DFT results

| crystal | space group | theory | result | measured |
|---|---|---|---|---|
| Rb₂Ti(IO₃)₆ | R3̄, no. 148 | r2SCAN meta-GGA | electron mass (in the ab plane) 3.5 m_e; electron mass (along c) 6.3 m_e | - |
| Ra₃OsO₆ | I4/m, no. 87 | r2SCAN meta-GGA | energy of formation -2.2 eV/atom | - |
| AgAu₁₄Sn | P4/mmm, no. 123 | r2SCAN meta-GGA | mean Bader charge (Ag) 0.30 e; mean Bader charge (Au) -0.09 e; mean Bader charge (Sn) 0.90 e | - |
| LaRu3Ga2 | P6/mmm | r2SCAN meta-GGA | plasma frequency 5.30 eV; rms Fermi velocity 5.22 ×10⁵ m/s; resistivity times mean free path 10.1 ×10⁻¹⁶ Ω m²; lowest plasma frequency 4.36 eV; highest plasma frequency 6.80 eV; resistivity times mean free path along best axis 7.05 ×10⁻¹⁶ Ω m² | - |
| CePd₂In | P6₃/mmc, no. 194 | r2SCAN meta-GGA | computed band gap 0.0 eV | band gap 0 eV (a metal, no gap) |
| Zr₂Pd₂AlSb | I4̄2d, no. 122 | r2SCAN meta-GGA | mean electron mass 0.68 m_e | - |
| Cs₃SnCl₇ | P4/mbm, no. 127 | r2SCAN+rVV10 | energy above hull 41 meV/atom; cohesive energy 3.29 eV/atom; density 3.50 g/cm³; formation energy with spin-orbit coupling -1.923 eV/atom | - |
| BaV₂O₅(SeO₃) | Pnma, no. 62 | r2SCAN meta-GGA | electron mass (along b) 0.95 m_e; electron mass (along a) 15 m_e; electron mass (along c) 20 m_e | - |
| Ba2GeSb2 | C2/m | r2SCAN+rVV10 | states at the Fermi level per eV per atom of its element (Ba 5d) 0.010; states at the Fermi level per eV per atom of its element (Ge 4s) 0.005; states at the Fermi level per eV per atom of its element (Ge 4p) 0.009; states at the Fermi level per eV per atom of its element (Sb 5s) 0.001; states at the Fermi level per eV per atom of its element (Sb 5p) 0.029 | - |
| Ba₂AgO₂F | R3̄m, no. 166 | r2SCAN meta-GGA | field gradient Vzz (O) 8.90 ×10²¹ V/m²; field gradient's asymmetry (O) 0.00; quadrupole coupling size (O) 5.51 MHz; highest NQR line (O) 1.65 MHz; field gradient Vzz (F) -1.21 ×10²¹ V/m²; field gradient's asymmetry (F) 0.00 | - |
| Ba5CaMg4 | P4/mmm | r2SCAN meta-GGA | mean Bader charge (Ba) 0.86 e; mean Bader charge (Ca) -0.42 e; mean Bader charge (Mg) -0.97 e | - |
| SrAu₆Zn₆ | Immm, no. 71 | r2SCAN meta-GGA | electrons per atom (filled shells, Au 5d) 9.8; band centre from the Fermi level (filled shells, Au 5d) -4.76 eV; electrons per atom (filled shells, Zn 3d) 10; band centre from the Fermi level (filled shells, Zn 3d) -7.80 eV | - |
| Ti3Co5P4 | Pm | r2SCAN meta-GGA | volume 12 Å³/atom | - |
| C10H12FeN6O2PdS4 | P-1 | r2SCAN+rVV10 | Neel temperature 16 K; mean field temperature 40 K; Curie Weiss temperature -40 K; magnon bandwidth 5.2 meV | - |
| PbBeGeO4 | Cm | HSE06 hybrid DFT | computed least direct gap 5.23 eV; computed band gap with spin-orbit coupling 4.75 eV; computed least direct gap with spin-orbit coupling 4.81 eV | - |
| Sc2SiP | Cmcm | r2SCAN meta-GGA | nearest neighbours (Si–Si) 2.46 Å; nearest neighbours (Sc–P) 2.53 Å | - |